Computed values

## WNF in P3, no spin
r2SCAN meta-GGA results
mean atomic volume: 11.8 A^3/atom

## Ga2GeSb in Cm
r2SCAN+rVV10 results
net spin moment: 0.00 μB/atom

## H8HfSc3 in #221
the RPA on formation and cohesion (on r2SCAN's orbitals) results
random-phase-approximation (RPA) formation energy: -0.64 eV per atom
RPA cohesive energy: 3.70 eV per atom

## Ca3La2N4 in #12, no spin
r2SCAN meta-GGA results
ρ: 4.29 g/cm³
cohesive energy (E_coh): 4.83 eV per atom

## Pd5Ag2Si3 in Cmc21
r2SCAN meta-GGA results
mean atomic volume: 15.1 A^3/atom

## MnRu4AlB2 in R-3m
r2SCAN meta-GGA results
ρ: 8.80 g/cm³
energy above the convex hull of competing phases: 188 meV atom⁻¹
cohesive energy (E_coh): 5.78 eV per atom
DOS at the Fermi level: 0.71 per eV per atom

## pyrochlore Bi2Ir2O7
r2SCAN meta-GGA results
ρ: 11.01 g/cm³
energy above the convex hull of competing phases: -9 meV atom⁻¹
cohesive energy (E_coh): 4.63 eV per atom
DOS at the Fermi level: 0.37 per eV per atom

## N2Nb5 in #166
r2SCAN meta-GGA results
theoretical bandgap: 0.00 eV